Calculated properties

initially bare Al(110), then modified (added F: 1.1 per nm²), recoil ejection of AlF from the surface, kick along the outward normal to the group AlF as a whole, which has 7 Al-Al bonds to the surface and whose Al lies 1.68 Å below the highest atom, 0.90 nm² cell at 0 K / r²SCAN molecular dynamics (remark: this method missed its lab check on differences between elements' cohesive energies; the threshold for a recoil of one of its atoms alone could be quite different) / threshold energy for recoil ejection 2.49 eV / recoil threshold in units of the frozen-atom removal energy 1.09
bare Cu(100) slab, recoil ejection of Cu from the surface, recoil at 25° to the outward surface normal, random open azimuth, outermost Cu with 8 Cu-Cu bonds to the surface, 1.01 nm² periodic cell, 0 K / r²SCAN molecular dynamics (remark: this method missed its lab check on differences between elements' cohesive energies; may be off, as the trajectory didn't conserve energy well; a weaker kick sends it skimming sideways, and might free it in the end) / threshold energy for recoil ejection 6.62 eV / recoil threshold in units of the frozen-atom removal energy 1.46
m-HfO2(-111) + 0.8 HF nm⁻² (added to the bare surface), recoil ejection of HfF from the surface, outward-normal kick to the whole HfF group incl. shared ligands, 6 Hf-O and 1 F-Hf bonds to the surface, Hf 1.71 Å below the highest atom, 1.31 nm² cell, 0 K / r²SCAN molecular dynamics (remark: not checked against measurements; may be off, as the trajectory didn't conserve energy well; it passes close to another atom; the threshold for a recoil of one of its atoms alone could be quite different) / threshold recoil energy at which the Hf leaves as HfFO(OH) 16.4 eV
initially bare TiN(100), then modified (N replaced by O: 2.8 per nm²), recoil ejection of TiO2 from the surface, kick along the outward normal to the group TiO2 as a whole with ligands that it shared with its neighbours, which has 3 Ti-N and 8 O-Ti bonds to the surface and whose Ti lies 0.22 Å below the highest atom, 0.71 nm² cell at 0 K / r²SCAN molecular dynamics (remark: not checked against measurements; the threshold for a recoil of one of its atoms alone could be quite different) / threshold energy for recoil ejection 15.9 eV / recoil threshold in units of the frozen-atom removal energy 0.97
initially bare monoclinic ZrO2(-111), then modified (O replaced by 2 F: 10.5 per nm²), recoil ejection of ZrF from the surface, kick along the outward normal to the group ZrF as a whole with ligands that it shared with its neighbours, which has 3 Zr-O, 4 Zr-F and 1 F-Zr bonds to the surface and whose Zr lies 4.33 Å below the highest atom, 1.33 nm² cell at 0 K / r²SCAN molecular dynamics (remark: not checked against measurements; may be off, as the trajectory didn't conserve energy well; it passes close to another atom; the threshold for a recoil of one of its atoms alone could be quite different) / threshold recoil energy at which the Zr leaves as ZrF2O 19.3 eV
Si(110), with one H on each top Si atom, then modified (added H: 6.4 per nm²), recoil ejection of H from the surface, kick along the outward normal to the H atom, which has 1 H-Si bond to the surface and is outermost, 1.25 nm² cell at 0 K / r²SCAN molecular dynamics (remark: this method missed its lab check on differences between elements' cohesive energies) / threshold energy for recoil ejection 3.95 eV / recoil threshold in units of the frozen-atom removal energy 1.03